DFT results

crystal; case; theory; remark; result
bare (110)-oriented tungsten surface; C atom (bonded to H and 2 C, and to W of the surface) of intact adsorbed Ru(EtCp)2, surface coverage 0.88 nm⁻²; PBEsol ΔSCF on r²SCAN+rVV10 geometries; "its lab check passed, but had no case like this; partly dissociated, with a bond stretched by over 18%"; EB(C 1s) (EF = 0, calibrated to one experimental line) 283.96 eV
bare NiSi(010), in the setting Pnma, whose b is the shortest axis; "C atom (in CH3; bonded to 3 H, and to Si of the surface; 1.9 Å above the adsorbate-free surface's top heavy atom) of reacted GaMe3 (split into CH3Ga (on Ni and Si) and 2 × CH3 (on Si)), coverage 0.89 per nm²"; r²SCAN ΔSCF on r²SCAN+rVV10 geometries; "its lab check passed, but had no case like this; the thin slab distorts; the surface is metastable, as it has a lower form; other products may be lower"; EB(C 1s) (EF = 0, calibrated to one experimental line) 283.49 eV
CH3-functionalized a-SiO2 with 4.1 Si-CH3 sites per nm²; "surface C atom (bonded to 3 H; 1.0 Å below the adsorbate-free surface's top heavy atom) beside reacted atomic F (bonded to the surface, from which CH3 came loose), surface coverage 0.69 nm⁻²"; PBEsol ΔSCF on r²SCAN+rVV10 geometries; "its lab check passed, but had no case like this; one small patch, and a learned potential made the glass; other products may be lower; less sure, as electrons probably drifted into a level that the hole pulls down; about the mean of a spin-split line"; C 1s core-electron binding energy (CEBE) from the adsorbate-free substrate's vacuum level on a scale anchored to one measured line 290.26 eV
bare, unpassivated (110) RuAl; "C atom (in C11H22HfN3; bonded to H and 2 C) of reacted HfCp(NMe2)3 (split into C11H22HfN3 (on Al and Ru) and H (on Ru)), surface coverage 1.00 nm⁻²"; PBEsol ΔSCF on r²SCAN+rVV10 geometries; "its lab check passed, but had no case like this; other products may be lower"; EB(C 1s) (EF = 0, calibrated to one experimental line) 283.86 eV
Si(100)-(2×1), with one H on each dimer atom; "C atom (in C13H17HfO; bonded to 3 H and O) of the adsorbed product of the step Si-H* + Hf(MeCp)2Me(OMe) → Si-Hf(MeCp)2(OMe)* + CH4, coverage 0.85 per nm²"; PBEsol ΔSCF on r²SCAN+rVV10 geometries; "its lab check passed, but had no case like this; the product may have lower forms"; C 1s core-electron binding energy (CEBE) from the adsorbate-free substrate's vacuum level on a scale anchored to one measured line 291.29 eV
bare, unpassivated (110) NiAl; "C atom (bonded to 3 H and C; one of 4 alike) of intact adsorbed Si(OEt)4, surface coverage 1.08 nm⁻²"; RPBE ΔSCF on r²SCAN+rVV10 geometries; "its lab check passed, but had no case like this; partly dissociated, with a bond stretched by over 18%; the hole is probably overscreened in this small cell"; EB(C 1s) (EF = 0, calibrated to one experimental line) 285.08 eV
bare Mo(110); "C atom (bonded to O and W, and to 3 Mo of the surface; C-O 1.26 Å, C-W 2.23 Å, C-surface Mo 2.08 to 2.60 Å) of intact adsorbed W(CO)6, coverage 0.89 per nm²"; PBEsol ΔSCF on r²SCAN+rVV10 geometries; "its lab check passed, but had no case like this; partly dissociated, with a bond stretched by over 18%"; EB(C 1s) (EF = 0, calibrated to one experimental line) 285.12 eV
bare amorphous InGaZnO4; "C atom (in C6H15InN; bonded to 3 H and N; one of 2 alike) of reacted (3-dimethylaminopropyl)dimethylindium (split into C6H15InN (on O) and CH3 (on In)), coverage 0.86 per nm²"; r²SCAN ΔSCF on r²SCAN+rVV10 geometries; "its lab check passed, but had no case like this; one small patch, and a learned potential made the glass; other products may be lower"; C 1s core-electron binding energy (CEBE) from the adsorbate-free substrate's vacuum level on a scale anchored to one measured line 291.68 eV
amorphous HfO2 with 6.7 OH per nm²; "C atom (in C3H9Si; bonded to 3 H and Si; one of 3 alike) of the adsorbed product of the step O-H* + SiMe3(NMe2) → O-SiMe3* + HNMe2, coverage 0.84 per nm²"; PBEsol ΔSCF on r²SCAN+rVV10 geometries; "its lab check passed, but had no case like this; one small patch, and a learned potential made the glass; the product may have lower forms"; C 1s core-electron binding energy (CEBE) from the adsorbate-free substrate's vacuum level on a scale anchored to one measured line 288.51 eV
Ru(0001), with a quarter layer of O in hcp hollows (2×2); C atom (bonded to O and 2 C) of intact adsorbed hexafluoroacetylacetone (enol), coverage 0.99 per nm²; PBEsol ΔSCF on r²SCAN+rVV10 geometries; its lab check passed, but had no case like this; EB(C 1s) (EF = 0, calibrated to one experimental line) 285.78 eV
distorted cubic TaN(100) without adsorbates; "C atom (in C4F2; bonded to F and C, and to N of the surface) of reacted hexafluorobutadiene (split into C4F2 (on N and Ta) and 4 × F (on Ta)), surface coverage 0.65 nm⁻²"; PBEsol ΔSCF on r²SCAN+rVV10 geometries; "its lab check passed, but had no case like this; the thin slab distorts; the surface is metastable, as it has a lower form; the slab is probably too thin, so it may be 0.4 eV off; other products may be lower"; EB(C 1s) (EF = 0, calibrated to one experimental line) 286.73 eV
gaseous toluene; "C atom (bonded to H and 2 C; the 3rd highest in binding energy of 3 such; one of 2 alike), molecule in isolation"; HSE06 ΔSCF on r²SCAN+rVV10 geometries; -; "C 1s XPS binding energy on the vacuum scale with single-line experimental calibration 290.08 eV; C 1s chemical shift referenced to the carbon atom bonded to 4 H in the free CH4 molecule -0.76 eV"
amorphous Al2O3 with 7.2 OH groups/nm²; "C atom (bonded to 3 H and C; one of 2 alike) of intact adsorbed AlMe2(OiPr), surface coverage 0.90 nm⁻²"; HSE06 ΔSCF on r²SCAN+rVV10 geometries; "its lab check passed, but had no case like this; one small patch, and a learned potential made the glass; the surface is metastable, as it has a lower form; a bond of the surface opens"; C 1s core-electron binding energy (CEBE) from the adsorbate-free substrate's vacuum level on a scale anchored to one measured line 289.91 eV
bare (111)-oriented copper surface; C atom (bonded to 3 H and S) of intact adsorbed MeSO3H, surface coverage 1.14 nm⁻²; RPBE ΔSCF on r²SCAN+rVV10 geometries; its lab check passed, but had no case like this; EB(C 1s) (EF = 0, calibrated to one experimental line) 285.67 eV
amorphous Si3N4 with 4.3 NH2 and 4.3 NH per nm²; "C atom (in C6H10; bonded to 2 H and 2 C; one of 2 alike) of reacted 3-hexyne (inserted into a surface Si-N bond), coverage 0.86 per nm²"; PBEsol ΔSCF on r²SCAN+rVV10 geometries; "its lab check passed, but had no case like this; one small patch, and a learned potential made the glass; the surface is metastable, as it has a lower form; other products may be lower"; C 1s core-electron binding energy (CEBE) from the adsorbate-free substrate's vacuum level on a scale anchored to one measured line 289.06 eV
bare (111)-oriented rhodium surface; "C atom (in C2H5Ga; bonded to 3 H and C) of reacted GaEt3 (split into C2H5Ga (on Rh) and 2 × C2H5 (on Rh)), surface coverage 1.01 nm⁻²"; PBEsol ΔSCF on r²SCAN+rVV10 geometries; "its lab check passed, but had no case like this; other products may be lower; the hole is probably overscreened in this small cell; a charge-transfer final state, so the main line may lie higher"; EB(C 1s) (EF = 0, calibrated to one experimental line) 284.77 eV